First-principles data

ZrTe in F-43m by RPA@r2SCAN => energy relative to the I41md structure 914.5 meV/atom
HfPtO4 in Cmmm, started as Cmmm by r2SCAN+D3(BJ) => energy relative to the I41md structure -18.60 meV/atom
TaP in P-6m2 by LDA (remark: doubtful: it includes the strain energy of another functional's geometry) => energy relative to the I41md structure 5.20 meV/atom